Computed values

Crystal  Symmetry  Case  experiment  Method  Remark  Result
Ba2Pd4SnSb3  P-4m2  neutral Ba vacancy, 30-atom cell, from the pure elements  -  r2SCAN+SOC  doubtful: it includes the strain energy of another functional's geometry  formation energy 4.02 eV
NbV$_{2}$Ga$_{2}$  -  (001) film, ~10 Å thick ({110} of the parent tetragonal lattice), outermost V replaced by Ti  -  r²SCAN  -  density of states within about 0.2 eV of the Fermi level 0.690 states/eV per atom; spin polarisation near the Fermi level 18.81 %; largest spin moment on one atom 0.858 μB
Zr$_{2}$Rh$_{25}$  R$\bar{3}$m, #166  distant pair  -  r²SCAN  -  density of states within about 0.4 eV of the Fermi level 1.237 states/eV per atom; interaction energy of the pair (negative for attraction) 0.162 eV
Mg2ZrO4  I41/amd  Ga substituting for Mg, 1 in 8  -  HSE06  -  substitution energy 4.80 eV
Sc3AsS2  P-3m1  Sb substituting for As, 1 in 4  -  SOGGA  -  density of states within about 0.4 eV of the Fermi level 0.416 states/eV per atom
A15 Nb$_{3}$Sn  Pm$\bar{3}$n, #223  tantalum substituting for niobium, 1/24 substitution  -  r²SCAN  doubtful: the cells may differ in a second way, such as a distortion that only some of them made, so their differences needn't come from the stated change  mean distance from the doped site to its 14 nearest neighbours 3.069 Å
RbCl$_{3}$  R$\bar{3}$m, #166  -  -  PBEsol  -  computed widest gap near the Fermi level 2.557 eV; computed gap between filled and empty levels 2.557 eV
Hf$_{2}$IrSi$_{2}$  -  (100) film, thickness: approx. 8 Å, indexing: ordered cell, substitution: Co for outermost Ir  -  HSE06  doubtful  work function 4.14 eV
InAl$_{3}$Te$_{4}$  P6$_{3}$mc, #186  arsenic substituting for tellurium (site 1 of 4), 1/24 substitution  -  SevenNet-l3i5+D3(BJ) (machine-learned potential)  -  substitution energy 0.49 eV
Nb$_{2}$Co$_{3}$Al  P6$_{3}$/mmc, #194  -  -  MACE-MPA-0 (machine-learned potential)  -  elastic constant C44 48.78 GPa; Poisson's ratio (Hill average) 0.339; longitudinal speed of sound in a polycrystal 6.005 km/s; transverse speed of sound in a polycrystal 2.961 km/s; elastic Debye temperature 418.8 K
(11$\bar{2}$0)-oriented Ti$_{3}$TaIn$_{2}$C$_{2}$ surface  P3m1, #156  d$_{slab}$ = 6.2 Å  -  HSE06  doubtful: it includes the strain energy of another functional's geometry  surface energy 2.42 J/m2
IrNi  I4$_{1}$/amd, #141  -  -  HSE06  -  computed band gap 0.00 eV
Rh$_{4}$Co$_{5}$  I4/mmm, #139  -  -  r²SCAN  doubtful: it includes the strain energy of another functional's geometry  formation energy 0.03 eV/atom
(101)-oriented AgCu$_{2}$ surface  I4/mmm, #139  d$_{slab}$ = 10.6 Å  -  MACE-MPA-0 (machine-learned potential)  -  surface energy 1.06 J/m2
PtSi2  Pnnm  Sn substituting for Pt, 1 in 8  -  r2SCAN+rVV10+SOC  -  substitution energy 2.64 eV
ScMnPb  P4/nmm, #129  -  -  optB88-vdW  -  computed band gap 0.00 eV
InGaAl2P4  I-42m  neutral P vacancy, 40-atom cell, from the pure elements  -  LDA  doubtful: it includes the strain energy of another functional's geometry  formation energy 3.78 eV
chalcopyrite CuGaSe$_{2}$  I$\bar{4}$2d, #122  -  band gap 1.63 eV  r²SCAN  -  computed widest gap near the Fermi level 0.560 eV; computed gap between filled and empty levels 0.560 eV
ZrTi$_{2}$Mo  P4/mmm, #123  tungsten substituting for titanium, 1/16 substitution  -  AM05  doubtful: it includes the strain energy of another functional's geometry  substitution energy 0.09 eV
Ba2ScAuO6  Fm-3m  S substituting for O, 1 in 24  -  r²SCAN  -  lattice constant a 8.276 Å; mean distance from the doped site to its 2 nearest neighbours 2.284 Å; change in volume per atom 3.217 %
MgZrRhIn  F-43m  neutral Mg-on-Rh antisite, 32-atom cell, from the pure elements  -  r2SCAN+rVV10  doubtful: it includes the strain energy of another functional's geometry  formation energy 3.58 eV
(100)-oriented In$_{3}$Al$_{2}$P$_{3}$As$_{2}$ surface  Imm2, #44  d$_{slab}$ = 4.1 Å  -  sX-LDA  -  computed smallest direct gap 1.903 eV
CaPtAl2  -  (11-20) film, about 9 Å thick (on the ordered crystal's own axes)  -  WC  -  work function 3.85 eV
Ta2MoMn  P4/mmm  -  -  PBEsol  -  volume 15.2 Å³/atom